First-principles data

r²SCAN predicts that Ag at the [1-10]-tilt Σ3 (111) symmetric grain boundary in bcc Mo (1.45 solutes per nm² of boundary) (remark: this method missed its lab check) has an E_seg at the most stable site (reference: most stable site in bulk Mo, negative = bound) of -1.32 eV.